Simulation summary

Task: estimate the N12 result for rhombohedral TiHfMg2O6 [R3] (remark: doubtful).
Answer: me* 5.39 m_e

Task: estimate the DFT-HSE06 result for a zinc dopant on a thallium site in orthorhombic PdTl2Cl3Br [Amm2] (1 of 8 replaced) (remark: doubtful).
Answer: theoretical width of the largest electronic gap close to EF 1.595 eV

Q: What does DFT-r2SCAN give for Sc2Ag2Ti2Se7S [Cm]?
A: The mean nearest-neighbour (NN) distance of sulfur for a coordination number of 4 is 2.509 Å and the mean nearest-neighbour (NN) distance of selenium for a coordination number of 4 is 2.631 Å.

Q: What does DFT (LDA) give for a (10-10) slab of trigonal GaAl2B3N6 [P31m] (slab thickness = 8.6 Å)?
A: The EA is 2.6 eV.

Task: estimate the DFT-PBEsol result for a (10-10) slab of hexagonal CrTiAs [P-62m] (slab thickness = 11.4 Å).
Answer: surface energy 2.3 J m⁻²

Task: estimate the MS-PBEl result for In substituting for Al in NpPd5Al2 [I4/mmm] (25% In) (remark: not the ground state).
Answer: electronic DOS in a window of about ±0.4 eV centered on the Fermi energy 0.673 states/eV per atom, degree of spin polarisation around EF 61.72 %, total spin moment per cell 6.762 μ_B and max. atomic spin moment ms 3.320 μ_B

Task: estimate the DFT-PBEsol result for Mg substituting for Cu in LiLa2CuO2S2 [P-4m2] (1 in 4).
Answer: ΔE_sub 0.4 eV

Q: What does MACE-MPA-0 (machine-learned potential) give for a zirconium dopant on a titanium site in tetragonal In2Cu4MnTi [P4/mmm] (1 of 4 replaced)?
A: The ΔE_sub is -0.3 eV.

Task: estimate the DFT-PBEsol result for tetragonal Be2GeSiP4 [I-4].
Answer: B0 94 GPa

Q: What does DFT-PBEsol give for a (110) slab of tetragonal Pt5Co3 [P4/mmm] (slab thickness = 3.8 Å)?
A: The net magnetic moment μ is 1.0 Bohr magnetons per atom.

Task: estimate the DFT-r2SCAN result for a calcium dopant on a sodium site (site 1 of 2) in monoclinic RhInNa2O4 [P2/m] (1 of 8 replaced).
Answer: lattice constant a 5.542 Å, lattice parameter b 3.181 Å, lattice parameter c 5.710 Å, mean distance between the dopant and its 6 nearest neighbours 2.341 Å and atomic volume change ΔΩ/Ω0 1.706 %

Task: estimate the DFT-HSE06 result for a (11-20) slab of trigonal Ir3Si2 [P-3m1] (slab thickness = 6.0 Å).
Answer: electronic DOS in a window of about ±0.2 eV centered on the Fermi energy 0.385 states/eV per atom